First-principles data

| compound | system | functional | remark | result |
|---|---|---|---|---|
| InGaZnO₄ in the amorphous state | In atom (neighbours O at 2.05, 2.12, 2.16, 2.29 and 2.44 Å; nearest metal Ga at 2.98 Å; 2.03 Å from the defect) with the most spin in its sphere at an O vacancy (charge +1; the missing O was bonded to 2 In and 2 Ga; nearest metals In at 2.0 Å, Ga at 2.1 Å, Ga at 2.3 Å, In at 2.6 Å and Zn at 2.9 Å) | LAK on r²SCAN geometries | a learned potential made the glass; it may ionize in a larger cell; this form is never the stable one in HSE06 | local s spin magnetization inside the PAW sphere 0.060 electrons; p-orbital spin population in the atom's PAW sphere 0.047 electrons; n_d↑ − n_d↓ in the atom's PAW sphere 0.009 electrons |
| amorphous In-Ga-Zn-O (In:Ga:Zn = 1:3:2) | O atom (neighbours Ga at 1.90 Å (which has 5 O), Ga at 1.96 Å (5 O), Zn at 2.03 Å (4 O), Zn at 2.12 Å (5 O); 2.67 Å from the defect) at interstitial H (charge 0; as H on metal; nearest metals Zn at 1.6 Å, Ga at 2.5 Å, Zn at 2.8 Å, Ga at 3.0 Å and In at 3.2 Å) | r2SCAN meta-GGA | a learned potential made the glass; the structure isn't a minimum in HSE06; this form is never the stable one in HSE06 | local s spin magnetization inside the PAW sphere 0.004 electrons; p-orbital spin population in the atom's PAW sphere 0.085 electrons |
| amorphous In-Ga-Zn oxide (In:Ga:Zn = 1:4:1) | Ga atom (neighbours O at 1.82, 1.83 and 1.89 Å; nearest metal Ga at 2.89 Å; 1.87 Å from the defect) at an O vacancy (charge +1; the missing O was bonded to 3 Ga; nearest metals Ga at 1.7 Å, Ga at 1.9 Å, Ga at 2.6 Å, Zn at 3.4 Å and Ga at 3.4 Å) | r2SCAN meta-GGA | a learned potential made the glass; this form is never the stable one in HSE06 | local s spin magnetization inside the PAW sphere 0.031 electrons; p-orbital spin population in the atom's PAW sphere 0.054 electrons; n_d↑ − n_d↓ in the atom's PAW sphere 0.015 electrons |
| amorphous In-Ga-Zn-O (In:Ga:Zn = 1:1:2) | O atom (neighbours Ga at 1.85 Å (which has 4 O), Ga at 1.86 Å (5 O), Zn at 2.05 Å (4 O); H at 2.14 Å; 2.14 Å from the defect) at interstitial H (charge 0; as H on metal; nearest metals Zn at 1.8 Å, Ga at 2.7 Å, Zn at 2.9 Å, In at 2.9 Å and In at 3.2 Å) | HSE06 on r²SCAN geometries | a learned potential made the glass; the structure isn't a minimum in HSE06; this form is never the stable one in HSE06 | local s spin magnetization inside the PAW sphere 0.006 electrons; p-orbital spin population in the atom's PAW sphere 0.067 electrons |
| amorphous Ga-Zn-O with Ga:Zn = 1:2 | Zn atom (neighbours O at 1.91, 1.94, 2.03 and 2.03 Å; nearest metal Zn at 2.95 Å; 5.06 Å from the defect) at an O vacancy holding one H (charge 0; as H on metal; the missing O was bonded to 1 Ga and 2 Zn; nearest metals Zn at 1.4 Å, Zn at 2.0 Å, Ga at 2.6 Å, Ga at 3.2 Å and Zn at 3.5 Å) | LAK on r²SCAN geometries | a learned potential made the glass; this form is never the stable one in HSE06 | local s spin magnetization inside the PAW sphere 0.002 electrons; p-orbital spin population in the atom's PAW sphere 0.003 electrons; n_d↑ − n_d↓ in the atom's PAW sphere 0.003 electrons |
| amorphous In-Ga-Zn-O (In:Ga:Zn = 4:2:3) | In atom (neighbours O at 2.06, 2.10, 2.11, 2.17 and 2.22 Å; nearest metal In at 3.24 Å; 4.01 Å from the defect) at an O vacancy (charge +1; the missing O was bonded to 2 In and 1 Ga; nearest metals Ga at 1.7 Å, In at 2.0 Å, In at 2.1 Å, In at 3.1 Å and Ga at 3.2 Å) | r2SCAN meta-GGA | a learned potential made the glass; this form is never the stable one in HSE06 | local s spin magnetization inside the PAW sphere 0.006 electrons; p-orbital spin population in the atom's PAW sphere 0.004 electrons; n_d↑ − n_d↓ in the atom's PAW sphere 0.001 electrons |
| amorphous In-Ga-Zn oxide (In:Ga:Zn = 1:2:1) | Ga atom (neighbours O at 1.85, 1.86 and 1.92 Å; nearest metal Zn at 2.85 Å; 1.82 Å from the defect) with the most spin in its sphere at an O vacancy (charge +1; the missing O was bonded to 2 Ga and 1 Zn; nearest metals Zn at 1.8 Å, Ga at 1.8 Å, Ga at 2.9 Å, Ga at 3.2 Å and Ga at 3.2 Å) | r2SCAN meta-GGA | a learned potential made the glass; this form is never the stable one in HSE06 | local s spin magnetization inside the PAW sphere 0.114 electrons; p-orbital spin population in the atom's PAW sphere 0.121 electrons; n_d↑ − n_d↓ in the atom's PAW sphere 0.006 electrons |
| amorphous Ga-Zn-O with Ga:Zn = 5:1 | O atom (neighbours Ga at 1.82 Å (which has 3 O), Ga at 1.91 Å (5 O), Zn at 1.97 Å (5 O); 2.67 Å from the defect) at an O vacancy holding one H (charge 0; as H on metal; the missing O was bonded to 2 Ga and 1 Zn; nearest metals Ga at 1.7 Å, Ga at 1.8 Å, Zn at 2.4 Å, Ga at 2.9 Å and Ga at 3.1 Å) | HSE06 on r²SCAN geometries | a learned potential made the glass; this form is never the stable one in HSE06 | local s spin magnetization inside the PAW sphere 0.003 electrons; p-orbital spin population in the atom's PAW sphere 0.058 electrons |
| amorphous In-Ga-Zn-O (In:Ga:Zn = 1:3:6) | O atom (neighbours Ga at 1.83 Å (which has 4 O), Zn at 1.93 Å (4 O), Zn at 2.01 Å (5 O), Ga at 2.28 Å (5 O); 2.53 Å from the defect) at interstitial H (charge 0; as H on metal; nearest metals Zn at 1.8 Å, Zn at 1.8 Å, Ga at 2.9 Å, Ga at 2.9 Å and Zn at 3.2 Å) | HSE06 on r²SCAN geometries | a learned potential made the glass; the structure isn't a minimum in HSE06; this form is never the stable one in HSE06 | local s spin magnetization inside the PAW sphere 0.004 electrons; p-orbital spin population in the atom's PAW sphere 0.074 electrons |
| Ga₂O₃ in the amorphous state | O atom (neighbours Ga at 1.90 Å (which has 4 O), Ga at 1.92 Å (4 O), Ga at 1.97 Å (5 O); 2.55 Å from the defect) at an O vacancy (charge +1; the missing O was bonded to 3 Ga; nearest metals Ga at 1.7 Å, Ga at 1.9 Å, Ga at 2.1 Å, Ga at 3.0 Å and Ga at 3.5 Å) | HSE06 on r²SCAN geometries | a learned potential made the glass; this form is never the stable one in HSE06 | local s spin magnetization inside the PAW sphere 0.010 electrons; p-orbital spin population in the atom's PAW sphere 0.039 electrons |
| amorphous In-Zn-O with In:Zn = 1:5 | Zn atom (neighbours O at 1.92, 1.96, 2.05 and 2.11 Å; H at 2.23 Å; nearest metal Zn at 2.97 Å; 2.23 Å from the defect) at interstitial H (charge 0; as H on metal; nearest metals Zn at 1.7 Å, Zn at 2.2 Å, Zn at 2.6 Å, In at 2.6 Å and Zn at 2.6 Å) | r2SCAN meta-GGA | a learned potential made the glass; this form is never the stable one in HSE06 | local s spin magnetization inside the PAW sphere -0.004 electrons; p-orbital spin population in the atom's PAW sphere -0.003 electrons; n_d↑ − n_d↓ in the atom's PAW sphere 0.010 electrons |
| amorphous In-Ga-Zn-O (In:Ga:Zn = 2:1:2) | O atom (neighbours Ga at 1.91 Å (which has 3 O), Ga at 1.92 Å (4 O), Zn at 2.05 Å (6 O), Zn at 2.06 Å (4 O); 3.07 Å from the defect) at an O vacancy holding one H (charge 0; as H on metal; the missing O was bonded to 3 In and 1 Ga; nearest metals Ga at 1.8 Å, In at 2.4 Å, In at 2.5 Å, In at 2.6 Å and Ga at 3.4 Å) | LAK on r²SCAN geometries | a learned potential made the glass; it may ionize in a larger cell; this form is never the stable one in HSE06 | local s spin magnetization inside the PAW sphere 0.005 electrons; p-orbital spin population in the atom's PAW sphere 0.048 electrons |
| amorphous In-Ga-Zn-O (In:Ga:Zn = 2:3:1) | O atom (neighbours Ga at 1.90 Å (which has 4 O), Zn at 2.03 Å (4 O), Ga at 2.03 Å (5 O), In at 2.19 Å (5 O); 2.37 Å from the defect) at an O vacancy (charge +1; the missing O was bonded to 1 In and 2 Ga; nearest metals Ga at 1.8 Å, In at 2.1 Å, Ga at 2.6 Å, Ga at 3.4 Å and Ga at 3.7 Å) | r2SCAN meta-GGA | a learned potential made the glass; this form is never the stable one in HSE06 | local s spin magnetization inside the PAW sphere 0.009 electrons; p-orbital spin population in the atom's PAW sphere 0.036 electrons |
| amorphous In-Zn-O with In:Zn = 2:1 | O atom (neighbours Zn at 1.99 Å (which has 4 O), Zn at 2.00 Å (4 O), In at 2.06 Å (5 O), In at 2.12 Å (5 O); 2.47 Å from the defect) at an O vacancy holding two H (charge +1; as two H on metals; the missing O was bonded to 3 In and 1 Zn; nearest metals In at 2.2 Å, In at 2.2 Å, In at 2.5 Å, Zn at 2.6 Å and In at 3.3 Å) | HSE06 on r²SCAN geometries | a learned potential made the glass; the structure isn't a minimum in HSE06; this form is never the stable one in HSE06 | local s spin magnetization inside the PAW sphere 0.004 electrons; p-orbital spin population in the atom's PAW sphere 0.098 electrons |
| amorphous In-Ga-Zn oxide (In:Ga:Zn = 1:1:4) | O atom (neighbours Zn at 1.95 Å (which has 3 O), Zn at 1.95 Å (4 O), Zn at 1.96 Å (4 O), Zn at 2.18 Å (5 O); 3.51 Å from the defect) at an O vacancy (charge +1; the missing O was bonded to 4 Zn; nearest metals Zn at 2.0 Å, Zn at 2.1 Å, Zn at 2.2 Å, Zn at 3.2 Å and Zn at 3.3 Å) | LAK on r²SCAN geometries | a learned potential made the glass; this form is never the stable one in HSE06 | local s spin magnetization inside the PAW sphere 0.004 electrons; p-orbital spin population in the atom's PAW sphere 0.044 electrons |
| amorphous In-Zn-O with In:Zn = 5:1 | In atom (neighbours O at 2.09, 2.14, 2.14, 2.14 and 2.15 Å; nearest metal In at 3.13 Å; 5.09 Å from the defect) at an O vacancy (charge +1; the missing O was bonded to 3 In; nearest metals In at 1.9 Å, In at 2.0 Å, In at 2.1 Å, In at 3.5 Å and In at 3.8 Å) | LAK on r²SCAN geometries | a learned potential made the glass; it may ionize in a larger cell; this form is never the stable one in HSE06 | local s spin magnetization inside the PAW sphere 0.004 electrons; p-orbital spin population in the atom's PAW sphere 0.001 electrons; n_d↑ − n_d↓ in the atom's PAW sphere 0.000 electrons |
| amorphous In-Zn oxide (In:Zn = 1:3) | Zn atom (neighbours O at 1.93, 1.94, 2.00 and 2.04 Å; nearest metal Zn at 2.99 Å; 4.14 Å from the defect) at an O vacancy holding two H (charge +1; as two H on metals; the missing O was bonded to 4 Zn; nearest metals Zn at 1.7 Å, Zn at 2.0 Å, Zn at 2.5 Å, Zn at 3.2 Å and Zn at 3.5 Å) | HSE06 on r²SCAN geometries | a learned potential made the glass; the structure isn't a minimum in HSE06; this form is never the stable one in HSE06 | local s spin magnetization inside the PAW sphere -0.003 electrons; p-orbital spin population in the atom's PAW sphere 0.001 electrons; n_d↑ − n_d↓ in the atom's PAW sphere 0.012 electrons |
| amorphous In-Ga-Zn-O (In:Ga:Zn = 2:1:1) | O atom (neighbours Zn at 1.99 Å (which has 4 O), In at 2.16 Å (6 O), In at 2.19 Å (5 O), Ga at 2.21 Å (5 O); 3.92 Å from the defect) at an O vacancy holding one H (charge 0; as H on metal; the missing O was bonded to 3 In and 1 Zn; nearest metals In at 1.8 Å, Zn at 2.1 Å, In at 2.2 Å, In at 2.4 Å and Ga at 3.3 Å) | r2SCAN meta-GGA | a learned potential made the glass; it may ionize in a larger cell; this form is never the stable one in HSE06 | local s spin magnetization inside the PAW sphere 0.009 electrons; p-orbital spin population in the atom's PAW sphere 0.081 electrons |
| amorphous In-Ga-Zn-O (In:Ga:Zn = 2:1:3) | In atom (neighbours O at 2.08, 2.13, 2.13, 2.15, 2.16 and 2.56 Å; nearest metal Zn at 2.99 Å; 4.53 Å from the defect) at an O vacancy holding one H (charge 0; as H on metal; the missing O was bonded to 1 In and 3 Zn; nearest metals Zn at 1.9 Å, Zn at 2.2 Å, In at 2.2 Å, Zn at 2.4 Å and Zn at 3.2 Å) | LAK on r²SCAN geometries | a learned potential made the glass; it may ionize in a larger cell; this form is never the stable one in HSE06 | local s spin magnetization inside the PAW sphere 0.003 electrons; p-orbital spin population in the atom's PAW sphere 0.003 electrons; n_d↑ − n_d↓ in the atom's PAW sphere 0.001 electrons |
| amorphous In-Ga-Zn-O (In:Ga:Zn = 5:1:3) | In atom (neighbours O at 2.05, 2.06, 2.18, 2.18 and 2.21 Å; nearest metal In at 2.98 Å; 5.21 Å from the defect) at an O vacancy (charge +1; the missing O was bonded to 2 In and 2 Zn; nearest metals Zn at 1.7 Å, In at 2.1 Å, In at 2.2 Å, Zn at 2.9 Å and Zn at 3.4 Å) | r2SCAN meta-GGA | a learned potential made the glass; the structure isn't a minimum in HSE06; it may ionize in a larger cell; this form is never the stable one in HSE06 | local s spin magnetization inside the PAW sphere 0.004 electrons; p-orbital spin population in the atom's PAW sphere 0.003 electrons; n_d↑ − n_d↓ in the atom's PAW sphere 0.001 electrons |
| amorphous In-Ga-O with In:Ga = 1:5 | H atom (neighbours Ga at 1.58 Å (which has 3 O), In at 2.10 Å (5 O); nearest O at 2.61 and 2.84 Å) at an O vacancy holding one H (charge 0; as H on metal; the missing O was bonded to 1 In and 2 Ga; nearest metals Ga at 1.8 Å, Ga at 2.0 Å, In at 2.1 Å, Ga at 3.6 Å and Ga at 3.6 Å) | LAK on r²SCAN geometries | a learned potential made the glass; it may ionize in a larger cell; this form is never the stable one in HSE06 | local s spin magnetization inside the PAW sphere 0.019 electrons |
| amorphous Ga-Zn-O with Ga:Zn = 1:5 | Zn atom (neighbours O at 1.83, 1.91 and 1.96 Å; nearest metal Zn at 2.94 Å; 2.34 Å from the defect) at an O vacancy (charge +1; the missing O was bonded to 5 Zn; nearest metals Zn at 2.2 Å, Zn at 2.2 Å, Zn at 2.3 Å, Zn at 2.4 Å and Zn at 2.7 Å) | r2SCAN meta-GGA | a learned potential made the glass; it may ionize in a larger cell; this form is never the stable one in HSE06 | local s spin magnetization inside the PAW sphere 0.003 electrons; p-orbital spin population in the atom's PAW sphere 0.003 electrons; n_d↑ − n_d↓ in the atom's PAW sphere 0.008 electrons |
| amorphous Ga-Zn-O with Ga:Zn = 2:1 | O atom (neighbours Ga at 1.83 Å (which has 4 O), Ga at 1.83 Å (3 O), Zn at 2.06 Å (5 O); 3.17 Å from the defect) at an O vacancy (charge +1; the missing O was bonded to 3 Ga; nearest metals Ga at 1.9 Å, Ga at 2.1 Å, Ga at 2.4 Å, Ga at 2.8 Å and Zn at 3.1 Å) | HSE06 on r²SCAN geometries | a learned potential made the glass; this form is never the stable one in HSE06 | local s spin magnetization inside the PAW sphere 0.005 electrons; p-orbital spin population in the atom's PAW sphere 0.046 electrons |
| amorphous In-Ga-Zn-O (In:Ga:Zn = 3:2:1) | In atom (neighbours O at 2.03, 2.06, 2.10, 2.21 and 2.30 Å; nearest metal Ga at 3.13 Å; 2.44 Å from the defect) at an O vacancy (charge +1; the missing O was bonded to 3 In; nearest metals In at 2.1 Å, In at 2.4 Å, In at 3.2 Å, In at 3.3 Å and Ga at 3.5 Å) | HSE06 on r²SCAN geometries | a learned potential made the glass; it may ionize in a larger cell; this form is never the stable one in HSE06 | local s spin magnetization inside the PAW sphere 0.023 electrons; p-orbital spin population in the atom's PAW sphere 0.009 electrons; n_d↑ − n_d↓ in the atom's PAW sphere 0.004 electrons |